Calculated properties

r2SCAN+rVV10 run on wz-Al0.67Sc0.33N with a cation-site B concentration of 2.08%, zero pressure, one Al31Sc16BN48 SQS finished: effective coordination number around N = 3.6, average bond length of N = 1.916 Å
r2SCAN+rVV10 run on sphalerite-type GaN with Zn and Ti occupying 25% and 25% of the cation sublattice, respectively, zero pressure, one Ga24Zn12Ti12N48 SQS finished: effective coordination number around N = 3.9, average bond length of N = 1.955 Å
r2SCAN+rVV10 run on Ca/Zr co-doped rocksalt AlN with 8.33% Ca and 8.33% Zr on the cation sites, zero pressure, one Al40Ca4Zr4N48 SQS finished: effective coordination number around N = 5.6, average bond length of N = 2.067 Å
r2SCAN+rVV10 run on wz-Al0.83Sc0.17N with a cation-site La concentration of 16.7%, zero pressure, one Al32Sc8La8N48 SQS finished: effective coordination number around N = 3.4, average bond length of N = 1.955 Å
r2SCAN+rVV10 run on layered hexagonal (held flat) AlN with Ca on 8.33% of the cation sites and Hf on 8.33% of the cation sites, stress-free, one quasi-random Al40Ca4Hf4N48 cell finished: effective coordination number around N = 4.3, average bond length of N = 1.980 Å
r2SCAN+rVV10 run on Zn/Ta co-doped rocksalt AlN with 33.3% Zn and 16.7% Ta on the cation sites, zero pressure, one Al24Zn16Ta8N48 SQS finished: effective coordination number around N = 5.5, average bond length of N = 2.085 Å
r2SCAN+rVV10 run on cubic zinc-blende Al0.83Sc0.17N with 16.7% of the cations substituted by In, zero pressure, one Al32Sc8In8N48 SQS finished: effective coordination number around N = 3.8, average bond length of N = 1.951 Å
r2SCAN+rVV10 run on Ca/Si co-substituted GaN in the layered hexagonal phase, kept flat, with cation-site fractions of 16.7% and 16.7%, respectively, zero pressure, one Ga32Ca8Si8N48 SQS finished: effective coordination number around N = 3.2, average bond length of N = 1.919 Å
r2SCAN+rVV10 run on sphalerite-type AlN with Ca and Ti occupying 25% and 25% of the cation sublattice, respectively, zero pressure, one Al24Ca12Ti12N48 SQS finished: effective coordination number around N = 3.3, average bond length of N = 1.938 Å
r2SCAN+rVV10 run on Zn and Nb co-doped wurtzite GaN (16.7% and 8.33% of cation sites, respectively), zero pressure, one Ga36Zn8Nb4N48 SQS finished: effective coordination number around N = 3.9, average bond length of N = 1.958 Å
r2SCAN+rVV10 run on wurtzite Al0.75Sc0.25N with Y on 16.7% of the cation sites, stress-free, one quasi-random Al28Sc12Y8N48 cell finished: effective coordination number around N = 3.6, average bond length of N = 1.972 Å